First-principles data

Formula & System & Functional & Remark & Energy of two hydroxyls relative to the intact molecule [eV] \\
\hline
a-InGaZnO4 containing one excess H2O as molecular water or two hydroxyls & at a site beside a void where it rests at charge 0 as two hydroxyls, with O bonded to Ga at 1.87 Å, In at 2.23 Å, and O bonded to Zn at 1.99 Å, In at 2.12 Å & HISS & a learned potential made the glass; not checked against measurements, and a related check on crystals missed; one site in one model & -0.21 \\
one added water molecule (whole or as two hydroxyls) in amorphous In-Ga oxide (In:Ga = 3:1) & at a site beside a void where it rests at charge 0 as two hydroxyls, with O bonded to In at 2.15 Å, In at 2.24 Å, In at 2.39 Å, and O bonded to In at 2.24 Å, In at 2.27 Å & HSE06 & a learned potential made the glass; not checked against measurements, and a related check on crystals missed; one site in one model & -0.29 \\
one added water molecule (whole or as two hydroxyls) in amorphous In-Ga-Zn oxide (In:Ga:Zn = 2:1:1) & at a site beside a void where it rests at charge 0 as two hydroxyls, with O bonded to Ga at 1.99 Å, In at 2.17 Å, In at 2.49 Å, and O bonded to In at 2.04 Å, In at 2.15 Å & HISS & a learned potential made the glass; not checked against measurements, and a related check on crystals missed; one site in one model & -0.69 \\
one added water molecule (whole or as two hydroxyls) in amorphous In-Ga-Zn oxide (In:Ga:Zn = 5:1:6) & at a site beside a void where it rests at charge 0 as two hydroxyls, with O bonded to Zn at 1.99 Å, In at 2.30 Å, In at 2.47 Å, and O bonded to Zn at 2.01 Å, Zn at 2.03 Å, In at 2.16 Å & HISS & a learned potential made the glass; not checked against measurements, and a related check on crystals missed; one site in one model & -1.02 \\
one excess H2O in molecular or dissociated (2 OH) form in a-InGaZnO (In/Ga/Zn = 4/2/3) & at a site beside a void where it rests at charge 0 as two hydroxyls, with O bonded to In at 2.21 Å, In at 2.24 Å, Zn at 2.44 Å, and O bonded to In at 2.17 Å, In at 2.21 Å & HISS & a learned potential made the glass; not checked against measurements, and a related check on crystals missed; one site in one model & -0.31 \\
one added water molecule (whole or as two hydroxyls) in amorphous In-Ga-Zn oxide (In:Ga:Zn = 1:3:6) & at a site beside a void where it rests at charge 0 as two hydroxyls, with O bonded to Zn at 2.02 Å, Zn at 2.12 Å, In at 2.28 Å, and O bonded to Zn at 1.97 Å, Ga at 1.99 Å & DD-PBE0 & a learned potential made the glass; not checked against measurements, and a related check on crystals missed; one site in one model & -0.38 \\